First-principles data

Q: What does HSE06 hybrid DFT give for MgGeIn2Ga2O8 (space group Cm)?
A: The calculated smallest valence-to-conduction band gap at the same k-point is 3.315 eV.